[rev-vdW-DF2] CH3NHCH2 adsorbed on the Si-terminated CoSi2(111) surface: shortest C–Co bond length between adsorbate and surface = 2.08 angstrom, shortest N–Si bond length between adsorbate and surface = 1.91 angstrom, intra-adsorbate C–H bond length = 1.10 angstrom, longest C-N bond length in the adsorbate = 1.51 angstrom, intra-adsorbate N–H bond length = 1.03 angstrom